First-principles data

Q: What does DFT (LDA) give for PbCdTe$_2$ [P$\bar{6}$m2, #187] (remark: doubtful)?
A: The near-Fermi-level density of states (DOS, window half-width ≈ 0.2 eV) is 0.325 states/eV per atom.

Task: estimate the DFT (PBE) result for beta-Sn [I41/amd] (-0.8% uniaxial strain along [110]).
Answer: near-Fermi-level density of states (DOS, window half-width ≈ 0.2 eV) 0.500 states/eV per atom, Fermi velocity averaged over the Fermi surface 12.39 10⁵ m/s, strain energy E$_s$ 0.310 meV atom⁻¹ and uniaxial normal stress (compression negative) -0.493 GPa

Task: estimate the rev-vdW-DF2 result for GaBNP [P3m1] (at 6 GPa).
Answer: near-Fermi-level density of states (DOS, window half-width ≈ 0.2 eV) 0.160 states/eV per atom and Fermi velocity averaged over the Fermi surface 11.91 10⁵ m/s

Task: estimate the DFT (r2SCAN) result for BaAlSi [P$\bar{6}$m2, #187] (-1% (0001) biaxial strain).
Answer: near-Fermi-level density of states (DOS, window half-width ≈ 0.2 eV) 0.464 states/eV per atom, Fermi velocity averaged over the Fermi surface 4.905 10⁵ m/s, strain energy E$_s$ 2.660 meV atom⁻¹ and average of the two in-plane principal stresses (tension taken as positive) -1.505 GPa